DFT results

Calculations on Zr5Ni4Al (space group P4/m) with DFT-r2SCAN yield a distance between nearest nickel atoms of 2.58 angstrom, a minimum Zr–Ni interatomic distance of 2.64 angstrom and a minimum Ni–Al interatomic distance of 2.86 angstrom.

Calculations on rhombohedral Tl4Tb3ErS8 (space group No. 166) with r2SCAN+rVV10 shifted to the HSE06 gap yield an ordinary refractive index at 589 nm of 2.73 and a refractive index at 589 nm for light polarized along c of 2.83.

Calculations on InAlTe3 (space group Cc) with GW (G0W0 from r2SCAN) yield a calculated energy band gap of 1.9 eV.

With DFT-r2SCAN, we obtain for trigonal BaInNpO6 (space group No. 163) a calculated smallest same-k valence-to-conduction gap with SOC of 1.09 eV.

With DFT-r2SCAN, we obtain for hexagonal YZr2Cu6 (space group No. 191) (remark: metallic, and in good metals electrons carry most of the heat) a Pugh's ratio B/G of 3.20, a longitudinal elastic wave velocity (v_l) of 4.57 km/s, a transverse sound velocity of 2.15 km/s, a v_m of 2.42 km/s, a Debye characteristic temperature of 286 K and a minimum lattice thermal conductivity of 0.78 W/m·K.

With r2SCAN+U, we obtain for monoclinic Sr3NiScO6 (space group No. 15) an elastic stiffness constant C44 of 53.7 GPa, an elastic stiffness constant C55 of 94.5 GPa, an elastic stiffness constant C66 of 52.9 GPa, an elastic stiffness constant C15 of 29.7 GPa, an elastic stiffness constant C25 of -14.9 GPa and an elastic stiffness constant C35 of 4.9 GPa.

Calculations on trigonal Sr2LaSb2 (space group No. 164) with r2SCAN+rVV10 (remark: metallic, and in good metals electrons carry most of the heat) yield a Pugh's ratio B/G of 2.19, a longitudinal elastic wave velocity (v_l) of 3.48 km/s, a transverse sound velocity of 1.85 km/s, a v_m of 2.07 km/s, a Debye characteristic temperature of 184 K and a minimum lattice thermal conductivity of 0.36 W/m·K.

With DFT-r2SCAN, we obtain for Y2NiCu (space group Amm2) an atomic volume of 21 Å³/atom.